Simulation summary

formula, space group, system, functional, result
monoclinic AsLi (100) surface, P21/c, 10.2 Å thick film, HSE06, electron affinity (EA) 2.71 eV
trigonal Li2NiO2 (0001) surface, P-3m1, 9.9 Å thick film, HSE06, maximum local spin moment 1.686 μ_B
tetragonal MgPd8, I4/mmm, -, PET-OMAD-S (machine-learned potential), enthalpy of formation -0.22 eV/atom
TaMoSi, P-62m, "Sb substituting for Si (6-fold site), 1 in 9", mBEEF, electronic DOS in a window of about ±0.4 eV centered on the Fermi energy 0.347 states/eV per atom
orthorhombic Br3Cs2CuFr2, Cmmm, -, MS1, alloy formation enthalpy from the Cmmm parent compounds Fr4CuBr3 and Cs4CuBr3 -0.776 meV per atom
tetragonal CoIr5Rh4 (110) surface, P4/mmm, 7.6 Å thick film, HSE06, magnetic moment 0.78 Bohr magnetons per atom
tetragonal KLiTe2Zn (100) surface, I-4m2, 17.3 Å thick film, HSEsol, calculated band gap 2.04 eV
rhombohedral AuNi2Sn4, R-3m, "Ag at the Ni position, 1-in-8 replacement", WC, electronic DOS in a window of about ±0.4 eV centered on the Fermi energy 0.395 states/eV per atom